crystal; case; theory; remark; result
gaseous As(NEtMe)2(OH); name: bis(ethylmethylamino)(hydroxy)arsine; ωB97M-V//ωB97X-D3(BJ); "not checked against measurements; the ion is at best metastable"; "adiabatic electron affinity -0.67 eV; anion vertical detachment energy 1.23 eV"
gaseous VO(OEt)2; name: diethoxooxovanadium; ωB97M-V//ωB97X-D3(BJ); not checked against measurements; adiabatic electron affinity 1.30 eV
gaseous BCl(PH3); name: chloro(phosphine)boron; r2SCAN-D4//ωB97X-D3(BJ); "not checked against measurements; a ground state's spin is unsure; the neutral has a lower form; this method's vertical and adiabatic electronic energies are in an impossible order, so at least one is poor"; adiabatic electron affinity (the anion is rearranged) 3.43 eV
gaseous La(CF3)2; name: bis(trifluoromethyl)lanthanum; B2GP-PLYP-D3(BJ)//ωB97X-D3(BJ); "not checked against measurements; the neutral has a lower form; this method's vertical and adiabatic electronic energies are in an impossible order, so at least one is poor"; adiabatic electron affinity (the anion is rearranged) 3.03 eV
gaseous NbPhF3; name: trifluoro(phenyl)niobium; ωB97M-V//ωB97X-D3(BJ); "not checked against measurements; a ground state's spin is unsure"; adiabatic electron affinity 1.37 eV
gaseous W(CO)5; name: pentacarbonyltungsten; B2GP-PLYP-D3(BJ)//ωB97X-D3(BJ); this method's mean absolute error is over its lab check's limit; adiabatic electron affinity 2.16 eV
gaseous CrO2Et2; name: diethyldioxochromium; CCSD(T)//ωB97X-D3(BJ); not checked against measurements; adiabatic electron affinity 2.34 eV
gaseous ZrF4(NCMe); name: (acetonitrile)tetrafluorozirconium; B2GP-PLYP-D3(BJ)//ωB97X-D3(BJ); "not checked against measurements; the ion may have a lower form"; adiabatic electron affinity (the anion is rearranged) 0.62 eV
gaseous SbCl(OiPr); name: chloro(isopropoxo)antimony; ωB97M-V//ωB97X-D3(BJ); not checked against measurements; adiabatic electron affinity 1.55 eV
gaseous GaMe(hmds); name: (bis(trimethylsilyl)amido)(methyl)gallium; ωB97M-V//ωB97X-D3(BJ); not checked against measurements; adiabatic electron affinity 1.60 eV
gaseous Ni(CO); name: carbonylnickel; PBE0-D3(BJ)//ωB97X-D3(BJ); -; adiabatic electron affinity 0.62 eV
gaseous Mn(CO)(NCMe); name: (acetonitrile)(carbonyl)manganese; ωB97M-V//ωB97X-D3(BJ); "not checked against measurements; spin-contaminated"; adiabatic electron affinity 0.75 eV
gaseous As(NEt2)2(OH); name: bis(diethylamino)(hydroxy)arsine; ωB97M-V//ωB97X-D3(BJ); "not checked against measurements; the ion is at best metastable"; "adiabatic electron affinity -0.60 eV; anion vertical detachment energy 1.47 eV"
gaseous Ir(CO)(thf); name: carbonyl(tetrahydrofuran)iridium; ωB97M-V//ωB97X-D3(BJ); not checked against measurements; adiabatic electron affinity 0.30 eV
gaseous SnCpCl2; name: dichloro(cyclopentadienyl)tin; ωB97M-V//ωB97X-D3(BJ); not checked against measurements; adiabatic electron affinity 3.76 eV
gaseous Mn(CO)(PF3); name: carbonyl(trifluorophosphine)manganese; ωB97M-V//ωB97X-D3(BJ); "not checked against measurements; spin-contaminated"; adiabatic electron affinity 1.23 eV
gaseous SbCl(NiPr2); name: chloro(diisopropylamido)antimony; ωB97M-V//ωB97X-D3(BJ); not checked against measurements; adiabatic electron affinity 1.61 eV
gaseous MgCp(NEt2); name: (cyclopentadienyl)(diethylamido)magnesium; ωB97M-V//ωB97X-D3(BJ); "not checked against measurements; the ion is at best metastable"; "adiabatic electron affinity -0.23 eV; anion vertical detachment energy 0.61 eV"
gaseous WEt5; name: pentaethyltungsten; ωB97M-V//ωB97X-D3(BJ); not checked against measurements; adiabatic electron affinity (the anion is rearranged) 1.03 eV
gaseous Hf(SiH3)(NMe2)3; name: tris(dimethylamido)(silyl)hafnium; B2GP-PLYP-D3(BJ)//ωB97X-D3(BJ); "not checked against measurements; the ion is at best metastable; a dipole-bound anion wouldn't show in this basis"; adiabatic electron affinity -0.35 eV
gaseous NbCl4(NMe3); name: tetrachloro(trimethylamine)niobium; ωB97M-V//ωB97X-D3(BJ); not checked against measurements; adiabatic electron affinity 2.38 eV
gaseous PH(hmds); name: (bis(trimethylsilyl)amido)hydridophosphorus; ωB97M-V//ωB97X-D3(BJ); not checked against measurements; adiabatic electron affinity 1.17 eV
gaseous CrO(OEt)2; name: diethoxooxochromium; ωB97M-V//ωB97X-D3(BJ); not checked against measurements; adiabatic electron affinity 1.77 eV
gaseous Mo(MeCp); name: (methylcyclopentadienyl)molybdenum; CCSD(T)//ωB97X-D3(BJ); -; adiabatic electron affinity 1.09 eV